formula & symmetry & system & functional & remark & result \\
\hline
rhombohedral ZnMgO$_{2}$(11$\bar{2}$0) & R$\bar{3}$m & 9.0 Å slab & HSE06@PBE & - & ionization energy 6.3 eV \\
trigonal Ga$_{3}$InSe$_{2}$S$_{2}$ & P3m1 & neutral S vacancy (V$_{\mathrm{S}}$) (next to 3 Ga), 32-atom supercell, elemental reference states & LDA & doubtful: it includes the strain energy of another functional's geometry & energy of formation 3.5 eV \\
B2 RhY(110) & - & 19.1 Å slab & PBEsol & - & workfunction 3.6 eV \\
Pb6SSe2Te3 & C2/m & - & PET-OMat-S (machine-learned potential) & without LO-TO splitting & ω$_{max}$(Γ) 140 1/cm \\